The reaction SiHCl3(g) → SiCl3* + H* (dissociative adsorption) at two neighbouring top atoms (bare C and bare C) on otherwise H-covered 4H-SiC(000-1) (0.98 nm² cell) was studied in transition-state theory on RPBE//r²SCAN+rVV10 (remark: r2SCAN+rVV10 missed its lab check on barriers; a barrierless path may exist; a spin crossing wasn't calculated; its electronic state is in doubt), where its decadic logarithm of the rate per available site in 1/s, from the gas phase over the barrier, at 1 Torr and 1100 °C equals 1.5, its decadic logarithm of the rate per available site in 1/s, from the gas phase over the barrier, at 1 Torr and 1350 °C equals 1.7 and its decadic logarithm of the rate per available site in 1/s, from the gas phase over the barrier, at 1 Torr and 1600 °C equals 1.9.
Within PBEsol on HSE06 geometries, the (V(Al) + Cl(O)) complex in alpha-aluminum(III) oxide (R3̄c, No. 167) (charge -1, spin 1/2, about C1 symmetry, nucleus: Al with 6 O at 1.82 to 2.00 Å, 1.88 Å from the atom with the most spin) is found to have a ²⁷Al quadrupolar coupling constant of -2.16 MHz and a spin density integrated over the atom's Voronoi cell of -0.002 electrons.